Calculated properties

Crystal, Theory, Electron band mass [m_e], measured
8H-ZnS, DFT (LDA), 0.15, ZnS (phase not stated): electron mass = 0.28 m_e (300 K)